PBEsol predicts that a two-dimensional NbOBr2 monolayer with the NbOI2-type lattice (at -1% biaxial strain, relaxed from a polar start) (remark: not checked against measurements) has a σ_2D along the metal–oxygen chains (tensile > 0) of -1.20 N/m and a 2D stress σ along the halide-bridged axis, positive for tension of -0.73 N/m.